First-principles data

According to r2SCAN+rVV10, tetragonal La2PbS4 in #122 has a hole effective mass in the lightest direction of 1.01 mₑ, a maximum eigenvalue of the hole effective-mass tensor of 10.73 mₑ, a m*_DOS,h of 4.38 mₑ, a splitting between the top two valence bands at the VBM of 0.06 eV, a minimum splitting between the top two valence bands near the VBM of 0.00 eV and an energy separation between the VBM and the opposite-spin valence band edge of 0.00 eV.